Simulation summary

Formula  Case  Method  Remark  Substitutional O energy relative to the most stable O site there [eV]  E(O_i) − E(most stable O state there) [eV]
O solute diffusion in the bcc W lattice  -  RPBE  the same calculation in r2SCAN missed its lab check  0.18  0.00
O diffusion along the coincidence interface of Ir(111) with two sheets of graphene  surface cell ratio 13:16, relative rotation 13.9°, residual graphene strain -0.5% / -0.5%  r²SCAN+rVV10  the same calculation in r2SCAN missed its lab check; an idealized interface  1.41  0.00